Within r²SCAN+rVV10, ZrO2 in the monoclinic P21/c structure, Ge content 3.12% of cation sites, uncompensated oxygen-vacancy content 3.12% of oxygen sites (σ = 0, single SQS configuration, Zr31GeO62) (remark: not checked against measurements) is found to have a Hill bulk modulus of 169 GPa and a Hill shear modulus of 85 GPa. polar Pca2₁ ZrO2 with cation-site fractions of 12.5% La and 12.5% Ta (σ = 0, single SQS configuration, Zr24La4Ta4O64) was studied in DFT-LDA (remark: not checked against measurements; uncertain, as one strain is very soft), where its Hill bulk modulus equals 190 GPa and its Hill shear modulus equals 84 GPa. Within r²SCAN+rVV10, (Sr, Mo) co-doped monoclinic ZrO2 (P21/c) with 3.12% Sr and 3.12% Mo on the cation sites (σ = 0, single SQS configuration, Zr30SrMoO64) (remark: not checked against measurements) is found to have a Hill bulk modulus of 155 GPa and a Hill shear modulus of 89 GPa. Within GGA-PBEsol, polar orthorhombic (Pca21) Hf0.5Zr0.5O2 with Ge on 3.12% of the cation sites and uncompensated vacancies on 1.56% of the O sites (stress-free, one quasi-random Zr16Hf15GeO63 cell) (remark: not checked against measurements) is found to have a Hill bulk modulus of 199 GPa and a Hill shear modulus of 101 GPa.